Relaxed structures from a DFT study of the aqueous equilibrium [Ru(C2H8N2)2(H2O)2]³⁺ ⇌ [Ru(C2H8N2)2(OH)(H2O)]²⁺ + H⁺; ligand, in any protonation state: ethylenediamine

They can include metastable forms and fragments. Learned potentials proposed many of the starting structures.

A dissolved species (4 C, 19 H, 4 N, 2 O and 1 Ru atoms, charge +2, doublet), relaxed in B3LYP-D4 in a continuum of water:
30
pbc="F F F"
Ru 0.011 0.131 -0.048
N 2.104 -0.223 -0.039
C 2.563 -0.463 1.355
C 1.852 0.523 2.263
N 0.389 0.405 2.025
H 2.588 0.593 -0.428
H 2.37 -1.012 -0.635
H 2.292 -1.495 1.624
H 3.655 -0.36 1.437
H 2.1 0.338 3.319
H 2.149 1.552 2.013
H 0.018 -0.399 2.543
H -0.094 1.224 2.404
N -0.376 -0.183 -2.111
C -1.833 -0.381 -2.323
C -2.577 0.604 -1.441
N -2.091 0.441 -0.046
H -0.058 0.644 -2.626
H 0.145 -0.974 -2.501
H -2.076 -1.415 -2.032
H -2.103 -0.247 -3.381
H -2.358 1.635 -1.754
H -3.664 0.447 -1.504
H -2.357 1.256 0.514
H -2.557 -0.361 0.391
O 0.234 2.026 -0.397
O -0.263 -1.958 0.231
H 0.081 -2.397 1.026
H 0.978 2.413 0.093
H -1.121 -2.366 0.028

A dissolved species (4 C, 19 H, 4 N, 2 O and 1 Ru atoms, charge +2, doublet), relaxed in B3LYP-D4 in a continuum of water:
30
pbc="F F F"
Ru -0.116 -0.062 0.041
N 0.915 -1.836 0.591
C 0.505 -2.954 -0.298
C 0.367 -2.415 -1.709
N -0.545 -1.243 -1.671
H 0.75 -2.088 1.569
H 1.925 -1.68 0.51
H -0.464 -3.33 0.062
H 1.232 -3.779 -0.26
H 1.343 -2.069 -2.083
H -0.009 -3.191 -2.393
H -0.481 -0.721 -2.549
H -1.517 -1.561 -1.603
N 0.338 1.131 1.739
C 0.073 2.56 1.428
C -1.216 2.642 0.634
N -1.106 1.726 -0.533
H 1.305 1.017 2.056
H -0.247 0.833 2.526
H 0.01 3.163 2.347
H 0.916 2.935 0.828
H -2.063 2.3 1.248
H -1.418 3.675 0.312
H -0.568 2.178 -1.279
H -2.034 1.552 -0.929
O 1.619 0.657 -0.961
O -1.717 -0.773 0.873
H 2.104 1.425 -0.619
H -2.176 -0.12 1.425
H 2.278 0.03 -1.301

A dissolved species with 12 outer waters (4 C, 43 H, 4 N, 14 O and 1 Ru atoms, charge +2, doublet), relaxed in B3LYP-D4 in a continuum of water:
66
pbc="F F F"
Ru -0.555 0.724 0.006
N 1.51 0.333 0.307
C 1.765 0.124 1.752
C 0.98 1.16 2.536
N -0.438 1.112 2.093
H 2.04 1.155 -0.004
H 1.875 -0.465 -0.227
H 1.43 -0.887 2.015
H 2.84 0.197 1.982
H 1.061 0.977 3.618
H 1.365 2.168 2.329
H -0.931 0.37 2.603
H -0.912 1.984 2.339
N -0.679 0.316 -2.068
C -2.097 0.297 -2.513
C -2.87 1.352 -1.743
N -2.616 1.158 -0.292
H -0.177 1.058 -2.566
H -0.224 -0.569 -2.334
H -2.502 -0.701 -2.3
H -2.17 0.474 -3.597
H -2.518 2.358 -2.011
H -3.946 1.292 -1.97
H -2.894 2.001 0.221
H -3.199 0.396 0.065
O -0.17 2.623 -0.366
O -1.053 -1.268 0.41
H -0.318 -1.956 0.452
H 0.72 2.893 -0.058
H -1.808 -1.7 -0.08
O -0.779 -4.257 -1.419
H -0.712 -5.209 -1.584
H -0.22 -4.069 -0.626
O 0.806 -3.267 3.264
H 1.506 -2.724 3.691
H -0.013 -2.728 3.342
O -2.118 4.084 0.786
H -2.425 4.731 0.135
H -1.368 3.608 0.339
O 2.58 3.182 -0.004
H 2.944 3.805 0.642
H 2.692 3.614 -0.886
O 2.57 -2.066 -1.161
H 3.413 -2.438 -1.459
H 1.936 -2.179 -1.912
O 0.746 -3.171 0.555
H 1.563 -2.849 0.109
H 0.917 -3.249 1.53
O 2.606 4.274 -2.523
H 1.694 3.973 -2.768
H 3.197 3.831 -3.149
O 0.066 3.342 -2.91
H -0.625 3.972 -3.165
H -0.113 3.119 -1.951
O -1.47 -1.635 3.17
H -2.338 -1.955 3.46
H -1.521 -1.586 2.191
O -2.941 -2.686 -0.829
H -2.296 -3.389 -1.086
H -3.528 -3.105 -0.181
O 0.489 -2.314 -2.908
H 0.003 -3.078 -2.517
H 0.581 -2.511 -3.852
O 2.773 -1.698 4.512
H 2.377 -0.826 4.67
H 3.499 -1.519 3.895
